DFT results

4H-SiC (P63mc), Al on C's site, 4H polytype, hexagonal (h) C site, charge +1, 2 unpaired electrons, no free-carrier scattering, averaged over directions
functional: HSE06 (partly with r2SCAN force constants) + T-matrix and Boltzmann transport
remark: the same calculation in r2SCAN missed its lab check on dopants that give free carriers; the defect's scattering is probably a little low; leaves out scattering by the defect's spin or reorientation; rough, as it's largely extrapolated to long waves; from a small supercell, whose images affect the defect strongly
phononic thermal conductivity at 300 K with 1 × 10²¹ defects per cubic centimetre: 63.5 W/m-K

monoclinic hafnium(IV) oxide, La on the Hf site, charge -1, no free-carrier scattering, 1e20 defects/cm³, averaged over directions
functional: r2SCAN + T-matrix and Boltzmann transport
remark: this method missed its lab check on dopants that give free carriers; the defect's scattering is probably a little low; the host's anharmonic force constants fit less well than usual
κL (300 K, defect IFC perturbation only): 10.7 W/m-K

Ge (germanium), Zn interstitial, neutral
functional: PBEsol (partly with r2SCAN force constants) + T-matrix and Boltzmann transport
remark: the same calculation in r2SCAN missed its lab check; from a small supercell, whose images affect the defect strongly; the host's gap nearly or wholly closes in this functional; sensitive to a small gap between the defect's levels
κ_lat(300 K) at a defect concentration of 1×10¹⁷ cm⁻³: 49.9 W/m-K
phonon heat conductivity for 1 × 10¹⁸ defects per cubic centimetre at 300 K: 49.3 W/m-K
lattice thermal conductivity (LTC) with 1 × 10^19 defects/cm^3 at T = 300 K: 45.2 W/m-K
κ_latt(300 K) at a defect concentration of 1×10²⁰ cm⁻³: 31.5 W/m-K
phononic thermal conductivity at 300 K with 1 × 10²¹ defects per cubic centimetre: 14.1 W/m-K

GaN (gallium mononitride), Mg interstitial, charge +2, no free-carrier scattering, averaged over directions
functional: r2SCAN + T-matrix and Boltzmann transport
remark: this method missed its lab check on dopants that give free carriers; the defect's scattering is probably a little low
κ_lat(300 K) at a defect concentration of 1×10¹⁷ cm⁻³: 240 W/m-K
phonon heat conductivity for 1 × 10¹⁸ defects per cubic centimetre at 300 K: 235 W/m-K
lattice thermal conductivity (LTC) with 1 × 10^19 defects/cm^3 at T = 300 K: 202 W/m-K
κ_latt(300 K) at a defect concentration of 1×10²⁰ cm⁻³: 122 W/m-K
phononic thermal conductivity at 300 K with 1 × 10²¹ defects per cubic centimetre: 55.8 W/m-K